Simulation summary

Q: What does LDA give for Cd1 Ga1 Sb1 Te1 (space group No. 160) (+1.5% biaxial strain in the (0001) plane)?
A: The elastic strain energy is 3.915 meV/atom and the mean biaxial stress (tension positive) is 1.336 GPa.

Task: estimate the optB88-vdW result for thortveitite-type Sc2Ge2O7 (space group C2/m) (+1.5% biaxial strain in the (100) plane).
Answer: elastic strain energy 3.329 meV/atom and mean biaxial stress (tension positive) 2.796 GPa

Task: estimate the PET-MAD-S 1.6 (machine-learned potential) result for M'-YTaO4 (space group P2/c) (+3% shear strain between [010] and [100]).
Answer: elastic strain energy 2.541 meV/atom and shear stress τ 2.182 GPa

Q: What does PBEsol give for α-V2O5 (space group Pmmn) (+4.5% uniaxial strain along [010], other dimensions held)?
A: The elastic strain energy is 15.04 meV/atom and the uniaxial tensile stress (negative in compression) is 8.209 GPa.

Task: estimate the r2SCAN result for Ca1 Cl1 O2 Sb1 (space group No. 11) (+1% biaxial strain in the (001) plane).
Answer: elastic strain energy 1.064 meV/atom and mean biaxial stress (tension positive) 0.886 GPa

Task: estimate the HSE12s result for As2 Ga5 N2 Sb1 (space group No. 160) (+2% biaxial strain in the (0001) plane).
Answer: elastic strain energy 8.117 meV/atom and mean biaxial stress (tension positive) 3.305 GPa

Q: What does PBEsol give for Ga2AlN2P (space group Imm2) (+2.4% biaxial strain in the (001) plane)?
A: The elastic strain energy is 8.639 meV/atom and the mean biaxial stress (tension positive) is 4.296 GPa.

Q: What does r2SCAN+D3(BJ) give for Sn2ZrSe6 (space group R-3) (-3.6% biaxial strain in the (0001) plane, other dimensions held)?
A: The elastic strain energy is 29.41 meV/atom and the mean biaxial stress (tension positive) is -5.364 GPa.